Simulation summary

| Crystal | System | Theory | Remark | Result |
|---|---|---|---|---|
| clean monoclinic ZrO2(-111) surface | O atom (in C12H10Co2O6; bonded to C, and to Zr of the surface; O-C 1.24 Å, O-surface Zr 2.22 Å) of reacted dicobalt hexacarbonyl tert-butylacetylene (rearranged), adsorbate coverage of 0.75 per nm² | HSE06 ΔSCF on r2SCAN+rVV10 geometries | its lab check passed, but had no case like this; other products may be lower | core-level O 1s binding energy (from the vacuum level of the adsorbate-free surface, calibrated to one measured line) 536.68 eV; core-level O 1s binding-energy shift (relative to the substrate's own line) 1.51 eV |
| ZnO(0001) (wurtzite, hydroxylated, 5.6 bridging OH/nm²) | surface O atom (bonded to 2 Zn, and to Sn of the adsorbate; 0.2 Å above the adsorbate-free surface's top heavy atom) beside the adsorbed product of the step O-Sn(OMe)3* + H2O → O-Sn(OH)(OMe)2* + MeOH (earlier: Sn(OMe)4 monomer binds at O-H and loses OMe as MeOH), adsorbate coverage of 0.92 per nm² | r2SCAN ΔSCF on r2SCAN+rVV10 geometries | its lab check passed, but had no case like this; the slab has an unscreened polarization field; the slab's own field lowers the top's lines by roughly 0.2 eV against the substrate's; the product may have lower forms | core-level O 1s binding energy (from the vacuum level of the adsorbate-free surface, calibrated to one measured line) 532.79 eV; core-level O 1s binding-energy shift (relative to the substrate's own line) -0.49 eV; initial-state part of the O 1s shift (relative to the substrate's own line) -0.58 eV |
| clean monoclinic HfO2(001) surface | O atom (bonded to Ru, and to 2 Hf of the surface; one of 2 alike) of intact adsorbed RuO4, adsorbate coverage of 0.95 per nm² | r2SCAN ΔSCF on r2SCAN+rVV10 geometries | its lab check passed, but had no case like this; the surface is metastable, as it has a lower form; a bond of the surface opens | core-level O 1s binding energy (from the vacuum level of the adsorbate-free surface, calibrated to one measured line) 536.49 eV; core-level O 1s binding-energy shift (relative to the substrate's own line) 0.44 eV; initial-state part of the O 1s shift (relative to the substrate's own line) 0.73 eV; final-state (screening) part of the O 1s shift (relative to the substrate's own line) -0.29 eV |
| α-cristobalite SiO2(101) with 4.9 single silanols per nm² | surface O atom (bonded to Si, and to Ga of the adsorbate; 0.3 Å below the adsorbate-free surface's top heavy atom) beside the adsorbed product of the step O-GaMe2* + O3 → O-GaMe(OOOMe)* (earlier: GaMe3 binds at O-H and loses Me as CH4), coverage 0.61 per nm² | PBEsol ΔSCF on r2SCAN+rVV10 geometries | its lab check passed, but had no case like this; the product may have lower forms | core-level O 1s binding energy (from the vacuum level of the adsorbate-free surface, calibrated to one measured line) 536.66 eV; core-level O 1s binding-energy shift (relative to the substrate's own line) -1.29 eV |
| surface-hydroxylated (0001) α-Al2O3 (areal density of bridging OH = 15.3 nm⁻²) | surface O atom (bonded to H and 2 Al, and to Ir of the adsorbate; donating an H bond to O; 0.1 Å above the adsorbate-free surface's top heavy atom; one of 2 alike) beside the adsorbed product of the step O-H* + Ir(acac)3 → O-Ir(acac)2* + Hacac, adsorbate coverage of 0.73 per nm² | r2SCAN ΔSCF on r2SCAN+rVV10 geometries | its lab check passed, but had no case like this; the product may have lower forms | core-level O 1s binding energy (from the vacuum level of the adsorbate-free surface, calibrated to one measured line) 536.12 eV; core-level O 1s binding-energy shift (relative to the substrate's own line) 1.88 eV; initial-state part of the O 1s shift (relative to the substrate's own line) 1.73 eV; final-state (screening) part of the O 1s shift (relative to the substrate's own line) 0.15 eV |
| hydroxylated β-Ga2O3(010) surface with 5.8 terminal and 5.8 bridging OH groups per nm² | surface O atom (bonded to H and Ga, and to Sn of the adsorbate; donating an H bond to O; 0.5 Å below the adsorbate-free surface's top heavy atom) beside the adsorbed product of the step O-Sn(NMe2)3* + H2O → O-Sn(NMe2)2(OH)* + HNMe2 (earlier: Sn(NMe2)4 binds at O-H and loses NMe2 as HNMe2), adsorbate coverage of 0.73 per nm² | HSE06 ΔSCF on r2SCAN+rVV10 geometries | its lab check passed, but had no case like this; the product may have lower forms | core-level O 1s binding energy (from the vacuum level of the adsorbate-free surface, calibrated to one measured line) 536.84 eV; core-level O 1s binding-energy shift (relative to the substrate's own line) 1.08 eV |
| amorphous Ta2O5 bearing 4.7 OH groups per square nanometer | O atom (in C2H3O2; bonded to C, and to Ta of the surface) of reacted acetic acid (split into C2H3O2 (on Ta) and H (on O)), adsorbate coverage of 0.79 per nm² | HSE06 ΔSCF on r2SCAN+rVV10 geometries | its lab check passed, but had no case like this; one small patch, and a learned potential made the glass; the surface is metastable, as it has a lower form; other products may be lower | core-level O 1s binding energy (from the vacuum level of the adsorbate-free surface, calibrated to one measured line) 536.42 eV; core-level O 1s binding-energy shift (relative to the substrate's own line) 1.10 eV |
| pristine β-Si3N4(10-10) | O atom (bonded to 2 H, and to Si of the surface) of intact adsorbed H2O, adsorbate coverage of 0.76 per nm² | PBEsol ΔSCF on r2SCAN+rVV10 geometries | its lab check passed, but had no case like this; less sure, as electrons probably drifted into a level that the hole pulls down | core-level O 1s binding energy (from the vacuum level of the adsorbate-free surface, calibrated to one measured line) 542.84 eV |
| O(2×2)/Ru(0001) surface with hcp-site O at 1/4 ML coverage | surface O atom (bonded to 3 Ru, and to Nb of the adsorbate; 0.1 Å above the adsorbate-free surface's top heavy atom) beside intact adsorbed NbCl5, adsorbate coverage of 0.99 per nm² | r2SCAN ΔSCF on r2SCAN+rVV10 geometries | its lab check passed, but had no case like this | core-level O 1s binding energy (from the Fermi level, calibrated to one measured line) 530.92 eV |
| anatase TiO2(101) fluorinated to 5.2 terminal and 5.2 bridging F per nm² | O atom (bonded to C, and to Ti of the surface) of intact adsorbed acetylacetone (enol), adsorbate coverage of 0.86 per nm² | HSE06 ΔSCF on r2SCAN+rVV10 geometries | its lab check passed, but had no case like this; a bond of the surface opens | core-level O 1s binding energy (from the vacuum level of the adsorbate-free surface, calibrated to one measured line) 538.68 eV; core-level O 1s binding-energy shift (relative to the substrate's own line) 1.14 eV |
| Co(0001) (clean surface) | O atom (bonded to 3 Co of the surface) of the adsorbed product of the step OMe* → O* + CH3* (earlier: OMe is adsorbed alone), adsorbate coverage of 1.19 per nm² | PBEsol ΔSCF on r2SCAN+rVV10 geometries | the product may have lower forms | core-level O 1s binding energy (from the Fermi level, calibrated to one measured line) 529.66 eV |
| clean h-La2O3(0001) surface | O atom (bonded to C, and to 2 La of the surface) of intact adsorbed acetic acid, adsorbate coverage of 0.83 per nm² | r2SCAN ΔSCF on r2SCAN+rVV10 geometries | its lab check passed, but had no case like this; at best metastable, as a reacted form is lower; a little less sure, as it converged slowly | core-level O 1s binding energy (from the vacuum level of the adsorbate-free surface, calibrated to one measured line) 534.89 eV |
| Ir(111) (clean surface) | O atom (bonded to 3 Ir of the surface) of the adsorbed product of the step MoO2Cl2 → MoOCl2* + O*, adsorbate coverage of 0.98 per nm² | RPBE ΔSCF on r2SCAN+rVV10 geometries | its lab check passed, but had no case like this; the product may have lower forms | core-level O 1s binding energy (from the Fermi level, calibrated to one measured line) 530.25 eV |
| HfO2 (amorphous) contacted on both sides by TiN(001) | added O atom (bonded to 2 Hf at 1.95 to 2.03 Å and 1 Ti at 2.01 Å; 1.9 Å into the amorphous HfO2 from the electrode's outer plane) at interstitial O (1.9 Å into the amorphous HfO2 from the electrode's outer plane) in a stack | LAK ΔSCF on r2SCAN geometries | atoms' shifts narrowly missed their lab check; one small model of the interface; the stack has a lower, rebuilt form; includes a wider rearrangement of the stack; atoms move off their sites; the oxide's binding energies are probably too high | core-level O 1s binding energy (from the Fermi level, calibrated to one measured line) 530.86 eV |